Calculated properties

formula & symmetry & system & theory & remark & result \\
\hline
clean (110) surface of tungsten & - & reaction HfCp(NMe2)3 → C11H22HfN3* + H* (by C-H scission; HfCp(NMe2)3 = (cyclopentadienyl)tris(dimethylamido)hafnium) at a full inhibitor layer of 1,3-dimethylimidazol-2-ylidene (bound by IMe → C5H7N2* + ½ H2; 3.4 per nm²), in-plane cell area 1.48 nm², pressure of the gas 10 Pa & transition-state theory on rev-vdW-DF2//r²SCAN+rVV10 & not checked against measurements; a product has no bond to the surface, and might desorb; an unconfirmed saddle; assumes that the H is carried off; with estimated vibrations & lg(r_net / s⁻¹) per site, competing pathways excluded, T = 150 °C -21.1; lg(r_net / s⁻¹) per site, competing pathways excluded, T = 250 °C -18.4; lg(r_net / s⁻¹) per site, competing pathways excluded, T = 350 °C -16.6 \\
otherwise H-covered 4H-SiC(0001) with bilayer steps & - & reaction SiH2(g) + CH3* → CH2(SiH3)* (insertion in a surface bond) at a surface C atom at a step's edge, a neighbouring C bears H, 2.62 nm² cell & transition-state theory on HSE06-D3(BJ)//r²SCAN+rVV10 & not checked against measurements; a structure isn't fully relaxed & log10 of the reaction rate per free site in s⁻¹ from the gas at 1 Torr and 1100 °C 1.1; log10 of the reaction rate per free site in s⁻¹ from the gas at 1 Torr and 1350 °C 1.4; log10 of the reaction rate per free site in s⁻¹ from the gas at 1 Torr and 1600 °C 1.7 \\
underdense amorphous InGaZnO4 of density 4.75 g/cm³ & - & In atom (bonded to 5 O; 3.10 Å from the defect) at interstitial H (charge -1; as H on metal; nearest metals In at 1.8 Å, Ga at 2.8 Å, In at 3.1 Å, In at 3.1 Å and Zn at 3.2 Å) & HSE06 on r²SCAN geometries & such values missed their lab check, which had only other elements; a learned potential made the glass; usually not the lowest form at this charge & C_Q (e²qQ/h) of ¹¹⁵In 292 MHz \\
amorphous In-Ga oxide (In:Ga = 3:1) & - & O atom (bonded to 1 In and 2 Ga; 3.42 Å from the defect) at interstitial H (charge +1; as a hydroxyl; nearest metals In at 2.7 Å, In at 2.8 Å, In at 2.8 Å, Ga at 3.0 Å and In at 3.2 Å) & LAK on r²SCAN geometries & such values missed their lab check; a learned potential made the glass; includes a lasting rearrangement of the glass & electric quadrupole coupling constant C_Q of the O-17 nucleus 4.35 MHz \\
an isolated pair of neutral Fe and Ge atoms & - & lowest electronic state found, relative to the separate atoms & scalar-relativistic PBE0 & not checked against measurements & interatomic potential at 1.2 Å 37.58 eV; interatomic potential at 1.3 Å 22.97 eV; interatomic potential at 1.4 Å 13.84 eV; interatomic potential at 1.5 Å 8.085 eV; interatomic potential at 1.6 Å 4.429 eV; interatomic potential at 1.8 Å 0.114 eV \\
the aqueous cleavage of the Si-O bond of SiF2-O in the ring SiF2O(SiH2O)2 (a cluster model of strained SiO2) by F⁻ & - & 3 further explicit waters, etchant at 1 mol/L, associative path & LC-ωPBE-D3(BJ)/SMD//B3LYP-D4 & this method missed its lab check; the change with temperature is unreliable & log10 of the Eyring rate constant per bond (s⁻¹) at 80 °C and 1 M etchant 6.1 \\
O-modified Cl:Si0.5Ge0.5(100)-(2×1) (13.1 O adsorbed per nm², initially one Cl per dimer atom) & - & 1.23 nm^2 surface supercell & rev-vdW-DF2//r²SCAN+rVV10 & a rebuilt layer, which a real surface needn't reach; one random arrangement of the alloy; r2SCAN+rVV10 missed its lab check on level shifts & surface-modification-induced change in vacuum level relative to the electrostatic potential at the slab center -0.64 eV \\
bare Mo(110) & - & Mo(CO)6 adsorbed on a full inhibitor layer of butanoic acid (bound by nPrCOOH → C4H7O* + O* + ½ H2; 3.9 per nm²), 1.54 nm² cell & transition-state theory on r²SCAN+rVV10 & not checked against measurements; with estimated vibrations & Arrhenius E_des for intact molecular desorption at 250 °C 0.38 eV; log10(A_des / s⁻¹) for molecular desorption at 250 °C 16.4; log10 of the first-order rate constant for molecular desorption in s⁻¹ at 150 °C 11.9; log10 of the first-order rate constant for molecular desorption in s⁻¹ at 250 °C 12.7 \\
interstitial O at the coincidence interface of B20 CoSi(001) with two sheets of graphene & - & one solute atom per 0.77 nm², matched at 4:15 surface cells, rotated by 15°, graphene strained by 0.8% and -3% & rev-vdW-DF2 & the same calculation in r2SCAN missed its lab check; an idealized interface, with no sites tried inside the graphene; the interface was relaxed in a higher electronic state & Rice-Wang cohesion enhancement per segregant atom on the graphene fracture face (negative values indicate embrittlement) 3.56 eV \\
Al(CH3)2Cl adsorbed on Al-terminated RuAl(100) & - & - & detailed balance with unit sticking on r²SCAN+rVV10//rev-vdW-DF2 & the same calculation in rev-vdW-DF2 missed its lab check on binding energies & log10 of the rate constant for desorption in s⁻¹ at 200 °C -1.5; log10 of the rate constant for desorption in s⁻¹ at 300 °C 2.0; log10 of the rate constant for desorption in s⁻¹ at 400 °C 4.4 \\
diamond cubic Si & Fd-3m & Ge on Si's site next to S on Si's site, charge 0 & r2SCAN & such values missed their lab check; one k-point can split like atoms by about 0.3 eV; the frozen core may make Si's shifts 10 to 20% too large & Si 2p ΔBE (initial state, defective minus perfect crystal, 2-atom average at 5.0 Å from the defect center) 0.06 eV \\
Ru (hcp) sigma-7 (21-30)[0001] symmetric tilt boundary containing F & - & most compressed Ru substitutional site, solute coverage 1/0.61 nm⁻² & r2SCAN & this method missed its lab check; the solute relaxes over 1 Å off that site & dopant or impurity segregation energy, bulk Ru substitutional site as zero (negative if trapped) -2.05 eV \\
α-quartz silica & - & substitutional Re on the Si site (ReSi), most stable configuration of each charge state & HSE06 & not checked against measurements & ΔV_rel (q = +1, EF = EV) 6.2 Å3; trace of the relaxation volume tensor for q = +1, EF at the CBM 23.0 Å3 \\
interstitial N at the (211) twin boundary in θ-CuAl2 & - & number of solute atoms per unit GB area = 2.71 nm⁻² & PBEsol + Landauer transport & the same calculation in r2SCAN missed its lab check on pure metals' clean boundaries; may include another fault beside the boundary; may not be converged & solute-induced increase in specific grain boundary resistance 0.112 fΩ m²; areal resistance 0.979 fΩ m²; mean electron reflectance 49.2 %; Landauer conductance divided by cross-sectional area 0.5020 ×10¹⁵ S/m² \\
Mn_5 on clean TiN(100) & - & without surface reaction & r²SCAN+rVV10 & this method missed its lab check & energy of the heaped or upright form less the flat-lying form -0.35 eV \\
the gas-phase dissociative ionization e⁻ + TiCl(NH3) → TiCl⁺ + NH3 + 2 e⁻ & - & - & r²SCAN-D4//ωB97X-D3(BJ) & not checked against measurements; a ground state's spin is unsure & 0 K thermochemical limit for the reaction 8.31 eV \\